Simulation summary

| Crystal | Symmetry | Method | Remark | Magnetic moment [μ_B/atom] |
|---|---|---|---|---|
| Nd2MgN2Se | P63/mmc | DFT-r2SCAN | 4f moments left out | 0.00 |
| monoclinic ZrAs2O7 | P21/c, monoclinic | DFT-r2SCAN | - | 0.00 |
| tetragonal BeNb4As | P4/mcc, tetragonal | DFT-r2SCAN | - | 0.00 |
| tetragonal LuHSe | P4/nmm, tetragonal | r2SCAN+rVV10 | - | 0.00 |
| rhombohedral Ca4BaTe5 | R-3m, rhombohedral | r2SCAN+rVV10 | - | 0.00 |
| cubic Ir2ZnSe4 | Fd-3m, cubic | DFT-PBEsol | - | 0.00 |
| Cd2ZnCl6 | P-31m | r2SCAN+D4 | - | 0.00 |
| tetragonal MgBa2Si2O7 | - | DFT-r2SCAN | - | 0.00 |